1T-chromium diselenide, (0001) surface by r2SCAN+rVV10 => specific surface energy 0.27 J/m²
TcTe2O6 (P-42_1m, No. 113), (100) surface by DFT-r2SCAN => specific surface energy 0.83 J/m²
B2 MgAu (Pm-3m), (111) surface by DFT-r2SCAN => specific surface energy 1.06 J/m²
In3Na (Pnma, No. 62), (001) surface by DFT-r2SCAN => specific surface energy 0.45 J/m²
ScW2CoB3 (Cmcm), (130) surface by DFT-r2SCAN => specific surface energy 2.78 J/m²
Na7VO6 (P42/nnm), (114) surface by DFT-r2SCAN (remark: may be polar) => specific surface energy 0.52 J/m²
IrMg3O6 (R3, No. 146), (0001) surface by DFT-r2SCAN => specific surface energy 1.10 J/m²
WAlBaNaO6 (P1, No. 1), (001) surface by DFT-r2SCAN (remark: may be polar) => specific surface energy 0.97 J/m²
LaCo2 (I41/amd), (101) surface by DFT-r2SCAN => specific surface energy 1.32 J/m²
Ru2Fe3Nb2Ti3Sb5 (Imm2, No. 44), (141) surface by DFT-PBEsol => specific surface energy 1.84 J/m²
Li2Ba2Mn6P4OSe2 (I4/mmm), (118) surface by DFT-r2SCAN (remark: perhaps lowered by a distortion) => specific surface energy 0.90 J/m²
Ga2Co3Ge (Cmmm, No. 65), (151) surface by DFT-r2SCAN => specific surface energy 1.49 J/m²